α-cristobalite SiO2(101) with 2.4 OSiMe3 and 2.4 OH per nm², etch step (*O)Si(CH3)3 + HF(g) → *OH + SiF(CH3)3(g) (HF breaking the last Si-O back bond), 1.63 nm² cell by RPBE//r2SCAN+rVV10 (remark: not checked against measurements) -> adsorption energy before reaction (negative if bound) 0.02 eV, reaction energy from the separated reactants to the separated products -1.51 eV, ΔE_rxn (separated reactants → separated products, most favourable site found) -1.61 eV, reaction energy from the separated reactants to the adsorbed products, before desorption -1.34 eV, product desorption energy -0.17 eV
H-terminated Si(001)-(2×1) with rebonded SB steps, reaction BH3(g) + H* → BH2* + H2(g) (exchange with a surface group; the two bonds swap partners) at a surface Si atom that is rebonded to a step, surface cell area 4.73 nm² by ωB97M-V//r2SCAN+rVV10 (remark: not checked against measurements) -> adsorption energy before reaction (negative if bound) -0.65 eV